Within DFT-r2SCAN, FO4Sc3 (Cc) is found to have a crystal density of 3.66 g cm⁻³, a decomposition energy (negative if stable) of 83 meV/atom and an energy of cohesion of 6.90 eV per atom.